Calculated properties

With PBE, we obtain for Tb2PdAg in Fm-3m (remark: 4f moments left out) a net magnetic moment μ of 0.00 μ_B/atom.